With rev-vdW-DF2, we obtain for the reaction Al(N(CH3)2)2(Me-amd)* → Al(N(CH3)2)(Me-amd)* + N(CH3)2* on Al/Co-terminated CoAl(110) (Me-amd: N,N'-dimethylacetamidinate) (remark: this method puts whole depositions too far uphill) a surface reaction energy ΔE, each adsorbate in its own cell of -0.66 eV.

With r²SCAN+rVV10, we obtain for the reaction Si-H* + MoOCl4 → Si-(MoOCl4·H)* on dimerized Si(100)-(2×1) surface saturated with one H atom per dimer atom (1.18 nm² surface unit cell) (remark: not checked against measurements) a final-state energy with products adsorbed, relative to reactants at infinite separation of -0.46 eV.

With rev-vdW-DF2, we obtain for the reaction cyclo[CH(O)CHCH2CHCHCH]* + O* → cyclo[CCH(O)CHCHCHCH2]* + OH* on Rh(211) (remark: not checked against measurements) a surface reaction energy ΔE, each adsorbate in its own cell of -0.44 eV.

With rev-vdW-DF2//r²SCAN+rVV10, we obtain for the reaction Ru(PhEt)(Et-chd) → C16H21Ru* + H* (by C-H scission; Ru(PhEt)(Et-chd) = (1-ethyl-1,4-cyclohexadiene)(ethylbenzene)ruthenium) on amorphous WO$_{3}$ surface bearing 4.1 OH groups per square nanometer, a model of the native oxide on W metal (1.46 nm² surface unit cell) (remark: not checked against measurements; one patch of a glass that a learned potential made; the path runs on past a lower product) a final-state energy with products adsorbed, relative to reactants at infinite separation of 0.21 eV.

With optB88-vdW//rev-vdW-DF2, we obtain for the reaction CH2C(C)CH* → CH2CC* + CH* on Al-terminated RuAl(100) precovered with 1.9 tmm per nm² (1.07 nm² cell, tmm: trimethylenemethane) (remark: not checked against measurements) a surface reaction energy ΔE, each adsorbate in its own cell of 0.18 eV.

Calculations on *CH$_{3}$CH$_{2}$CH$_{2}$ → *CH$_{3}$CH$_{2}$CH + *H on NiSi$_{2}$(111) (Si-terminated) with r²SCAN+rVV10//rev-vdW-DF2 (remark: not checked against measurements) yield a surface reaction energy ΔE, each adsorbate in its own cell of 1.01 eV.

Calculations on SiHOC(CH$_{3}$)(CHC(CH$_{3}$)(O))* → SiOC(CH$_{3}$)(CHC(CH$_{3}$)(O))* + H* on Ir(211) with r²SCAN+rVV10//rev-vdW-DF2 (remark: not checked against measurements) yield a surface reaction energy ΔE, each adsorbate in its own cell of -1.35 eV.

Calculations on the reaction MoF6 → MoF5* + F* at a full inhibitor layer of trimethoxy(propyl)silane (bound by Si(nPr)(OMe)3 → SiC5H13O2* + CH2O* + ½ H2; 2.0 per nm²) on clean W(110) (1.48 nm² surface unit cell) with optB88-vdW//r²SCAN+rVV10 (remark: not checked against measurements; the inhibitors move aside, over an unknown barrier) yield a final-state energy with products adsorbed, relative to reactants at infinite separation of -2.65 eV.

With r²SCAN+rVV10, we obtain for the reaction N-H* + RuCpEt(CO)2 → N-Ru(C5H5)(CO)2* + C2H6 (RuCpEt(CO)2 = dicarbonyl(cyclopentadienyl)(ethyl)ruthenium) on amorphous Si$_{3}$N$_{4}$ surface with 4.3 NH$_{2}$ nm⁻² and 4.3 NH nm⁻² (1.16 nm² surface unit cell) (remark: not checked against measurements; its edge-sharing tetrahedra may be unusually reactive; one patch of a glass that a learned potential made; the slab has a lower form) a final-state energy with products adsorbed, relative to reactants at infinite separation of 0.61 eV, a reaction energy including product desorption, relative to the separated reactants of 0.97 eV, an E(separated products) − E(separated reactants), with the surface annealed of 0.62 eV and a desorption energy of the gaseous by-product of 0.36 eV.

Calculations on the reaction OH* + CF3COOH → O2CCF3* + H2O on amorphous HfO$_{2}$ surface with an OH density of 6.7 nm⁻² (1.19 nm² surface unit cell) with HSE06-D3(BJ)//r²SCAN+rVV10 (remark: not checked against measurements; one patch of a glass that a learned potential made) yield a final-state energy with products adsorbed, relative to reactants at infinite separation of -1.56 eV, a reaction energy including product desorption, relative to the separated reactants of -0.88 eV and a desorption energy of the gaseous by-product of 0.69 eV.

Calculations on the reaction Al(CH3CH(CH2)CH3)3* → Al(CH3CH(CH2)CH3)2* + CH3CH(CH2)CH3* on Al-terminated θ-CuAl2(001) with rev-vdW-DF2 (remark: this method puts whole depositions too far uphill) yield a surface reaction energy ΔE, each adsorbate in its own cell of -0.23 eV.

With HSE06-D3(BJ)//r²SCAN+rVV10, we obtain for the reaction Cl* + H* → HCl(g) (recombinative desorption) at the two atoms of one dimer (Ge-Cl and Ge-H) on otherwise H-covered Ge(001)-(2×1) with an in-plane strain of −3.0% (surface cell area 2.41 nm²) (remark: not checked against measurements) a reaction energy to the separated products of 2.07 eV, a surface reaction energy excluding product desorption of 1.73 eV and a desorption energy of the gaseous product of 0.34 eV.

With HSE06-D3(BJ)//r²SCAN+rVV10, we obtain for the reaction O-H* + MoO2Cl2 → O-MoO2Cl* + HCl (first ligand exchange) on hydroxylated hexagonal La$_{2}$O$_{3}$(0001) with a surface OH concentration of 10.0 × 10¹⁴ cm⁻² (surface cell area 1.20 nm²) (remark: not checked against measurements) an E$_{rxn}$ (separated products vs. separated reactants) of -1.64 eV, an E(separated products, best site found) − E(separated reactants) of -1.82 eV, a reaction energy to the adsorbed product state, referenced to the separated reactants, before desorption of -2.01 eV and a desorption energy of the gaseous product of 0.37 eV.

Calculations on the reaction Al(N(CH3)3)* → Al* + N(CH3)3* on Cu(111) with RPBE//rev-vdW-DF2 (remark: this method puts whole depositions too far uphill) yield a surface reaction energy ΔE, each adsorbate in its own cell of 0.81 eV.

With r²SCAN+rVV10//rev-vdW-DF2, we obtain for the reaction TiBr4* + SiCl3* → TiBr3* + SiBrCl3* on Si-terminated C54-TiSi2(111) (remark: this method puts whole depositions too far uphill) a surface reaction energy ΔE, each adsorbate in its own cell of 0.61 eV.

With r²SCAN+rVV10//rev-vdW-DF2, we obtain for the reaction Co(CH3N(CH3)CH2CHN(CH3)CH3)Cl2* → CoCl2* + CH3N(CH3)CH2CHN(CH3)CH3* on Si-terminated CoSi2(111) (remark: this method puts whole depositions too far uphill; a bond is so stretched that an adsorbate may be little more than its pieces) a surface reaction energy ΔE, each adsorbate in its own cell of -0.54 eV.

With optB88-vdW//r²SCAN+rVV10, we obtain for the reaction O-[C4H12NSi]* + Ru(EtCp)(NC4H4) → O-Ru(NC4H4)* + [C4H12NSi]EtCp (Ru(EtCp)(NC4H4) = (ethylcyclopentadienyl)(pyrrolyl)ruthenium) at a full inhibitor layer of bis(dimethylamino)dimethylsilane (bound by SiMe2(NMe2)2 + H* → SiC4H12N* + C2H7N; 2.1 per nm²) on amorphous SiO$_{2}$ surface with an OH density of 4.1 nm⁻² (1.45 nm² surface unit cell) (remark: not checked against measurements; one patch of a glass that a learned potential made; the slab has a lower form) a final-state energy with products adsorbed, relative to reactants at infinite separation of 2.14 eV and a reaction energy including product desorption, relative to the separated reactants of 3.53 eV.

With RPBE//rev-vdW-DF2, we obtain for the decomposition of chemisorbed or physisorbed COOH to surface-bound CO$_{2}$ and H on N/Ti-terminated TiN(100) (remark: not checked against measurements) a surface reaction energy ΔE, each adsorbate in its own cell of 0.22 eV.

With rev-vdW-DF2, we obtain for Ir(C$_{2}$H$_{4}$)(ads) → Ir(ads) + C$_{2}$H$_{4}$(ads) on IrSi(011) (Si termination, axis order b < a < c) (remark: this method puts whole depositions too far uphill) a surface reaction energy ΔE, each adsorbate in its own cell of 0.64 eV.

Calculations on the elementary step acac* + CH$_{3}$OH* -> Hacac* + CH$_{3}$O* on the Mo(321) surface (Hacac: acetylacetone (enol), acac: acetylacetonate) with r²SCAN+rVV10//rev-vdW-DF2 (remark: not checked against measurements) yield a surface reaction energy ΔE, each adsorbate in its own cell of -0.50 eV.

Calculations on the etch step *ZrBr + HBr(g) → *ZrBr-Br + H (on 1 O) (HBr splitting its H-Br bond; once the site has reacted with 1 HBr) on clean monoclinic ZrO$_{2}$(-111) surface (surface unit cell of 1.33 nm²) with rev-vdW-DF2//r²SCAN+rVV10 (remark: not checked against measurements; other bonds change too; the product isn't quite the equation's) yield a reaction energy ΔE$_{r}$ from the isolated reactants to the product of -0.91 eV.

Calculations on the etch step *GaCl2 + *N + HF(g) + HF(g) → *GaCl2-F + *N-H + HF(g) (HF splitting its H-F bond over GaCl2 and N, with a second HF as the proton's relay) on GaN(0001), with three Cl for every four top Ga atoms (surface unit cell of 1.05 nm²) with RPBE//r²SCAN+rVV10 (remark: not checked against measurements; other bonds change too; the polar slab has an unscreened field; the product isn't quite the equation's) yield a reaction energy at infinite separation of both reactants and products of 1.51 eV and a reaction energy to the adsorbed products, referenced to the separated reactants, excluding desorption of 1.89 eV.

Calculations on the surface reaction Al(N(CH$_{3}$)$_{2}$)(C$_{2}$H$_{5}$)(ads) → Al(C$_{2}$H$_{5}$)(ads) + N(CH$_{3}$)$_{2}$(ads) on the Al termination of Al$_{3}$Ta(110) with optB88-vdW//rev-vdW-DF2 (remark: this method puts whole depositions too far uphill) yield a surface reaction energy ΔE, each adsorbate in its own cell of 0.54 eV.

Calculations on the reaction Al(CH3CH(CH2)CH3)3Br* → Al(CH3CH(CH2)CH3)2Br* + CH3CH(CH2)CH3* on Al-terminated Al3Ti(110) with RPBE//rev-vdW-DF2 (remark: this method puts whole depositions too far uphill) yield a surface reaction energy ΔE, each adsorbate in its own cell of -0.22 eV.

With rev-vdW-DF2, we obtain for CH$_{3}$C(C)CHC(CH$_{2}$)CH$_{2}$* → CH$_{3}$C(C)CC(CH$_{2}$)CH$_{2}$* + H* on Ru(10-15) (remark: not checked against measurements) a surface reaction energy ΔE, each adsorbate in its own cell of 0.06 eV.

Calculations on the reaction [C5H7O2]* + HfCl4 → Cl* + [C5H7O2]HfCl3* at a full inhibitor layer of acetylacetone (enol) (bound by Hacac → C5H7O2* + ½ H2; 2.7 per nm²), less one molecule per cell, on clean Co(0001) (1.47 nm² surface unit cell) with r²SCAN+rVV10 (remark: not checked against measurements) yield a final-state energy with products adsorbed, relative to reactants at infinite separation of -2.27 eV.

Calculations on the decomposition of chemisorbed or physisorbed CH$_{2}$CCH$_{2}$ to surface-bound CH$_{2}$CCH and H on Al/Ir-terminated IrAl(110) with RPBE//rev-vdW-DF2 (remark: not checked against measurements) yield a surface reaction energy ΔE, each adsorbate in its own cell of -0.72 eV.

Calculations on Br atom transfer from adsorbed SiBrCH3 to the Si-terminated (112) surface of tetragonal MoSi2, leaving SiCH3* with r²SCAN+rVV10//rev-vdW-DF2 (remark: not checked against measurements; the surface itself rearranges) yield a surface reaction energy ΔE, each adsorbate in its own cell of -0.39 eV.

Calculations on the reaction AsH3(g) → AsH2* + H* (dissociative adsorption) at neighbouring atoms of two dimers in one row (bare Ge and bare Ge) on adsorbate-free Si(001)-(2×1) (surface cell area 2.36 nm²) with RPBE//r²SCAN+rVV10 (remark: not checked against measurements; a state with two lone dangling bonds may have a lower, spin-polarized form) yield an overall reaction energy, from the separated reactants to the product of -0.83 eV.

Calculations on the reaction Ti(CH2)* → Ti* + CH2* on Al-terminated γ-TiAl(110) with optB88-vdW//rev-vdW-DF2 (remark: this method puts whole depositions too far uphill) yield a surface reaction energy ΔE, each adsorbate in its own cell of 0.34 eV.

Calculations on the reaction Mo(N(CH3)2)2(NH2)* + H* → Mo(N(CH3)2)(NH2)* + HN(CH3)2* on Mo/N-terminated β-Mo2N(001) with RPBE//rev-vdW-DF2 (remark: this method puts whole depositions too far uphill) yield a surface reaction energy ΔE, each adsorbate in its own cell of 0.06 eV.

Calculations on the reaction B-N + H2 → B-H + H-N of one molecule with one B-N bond in SiBCN glass (H atomic fraction 8%, model stoichiometry Si$_{28}$B$_{24}$N$_{54}$C$_{8}$H$_{10}$) (at one 1.44 Å bond picked for a low product, with the attacked B bonded to 2 N and 1 C, and the leaving N to 1 H and 2 B at angles of 104° and 114° to the bond) with PBE0-D3(BJ) on r²SCAN+rVV10 geometries (remark: the same calculation in r2SCAN+rVV10 missed its lab check on reaction energies; the glass is a bond-switching model; this glass's gap and easiest reactions may be those of defects) yield an overall reaction energy from the free gas molecule and guest-free glass to the product (negative if downhill) of -1.62 eV.